DFT results

Formula	Symmetry	System	Functional	Remark	Energy relative to its best terrace site [eV]
RuAl	No. 221	adsorbed O* on the (110) facet, ideal unreconstructed (5 4 -1) vicinal, 10.9 Å terraces, steps running along [1-11], O decorating the step at a linear density of 1/10.3 Å⁻¹ and bonded to 1 Al and 1 Ru, all at the step edge	RPBE on rescaled PBEsol geometries	not checked against measurements	-0.15
TiN	No. 225	adsorbed C* on the (100) facet, ideal unreconstructed (501) vicinal, 10.5 Å terraces, steps running along [010], C decorating the step at a linear density of 1/8.4 Å⁻¹ and bonded to 1 N and 1 Ti, all at the step edge	DFT-PBEsol	not checked against measurements; the surface rearranges with the guest at the step, so a lower structure may exist	-1.23
Cu	No. 225	adsorbed B* on the (100) facet, B adsorbed at the step of unreconstructed (9 -1 1) (step line along [011], 11.4 Å terraces), one per 7.6 Å of step, bonded to 2 Cu of the step foot and 2 Cu of the terrace	r2SCAN+rVV10 on rescaled PBEsol geometries	not checked against measurements	-0.04
NiAl	Pm-3m	adsorbed atomic F on the (110) surface, unreconstructed, with the step along [1-11], on the vicinal (5 4 -1) surface with terraces 10.5 Å wide, one F per 9.9 Å of step, with F at the step, bonded to 1 Al of the step's edge	r2SCAN+rVV10 on rescaled PBEsol geometries	not checked against measurements	-0.66
Co	No. 225	adsorbed H* on the (111) facet, unreconstructed stepped (332) surface, 11.3 Å wide terraces, close-packed B steps with triangular microfacets, H adsorbed in fcc hollows at the terrace center every 7.3 Å parallel to the step, each bound to 3 terrace Co	r2SCAN+rVV10 on rescaled PBEsol geometries	not checked against measurements	0.04